## LuAl(HF2)3F3 in R3
hybrid DFT (HSE06) results
calculated band gap Eg: 9.93 eV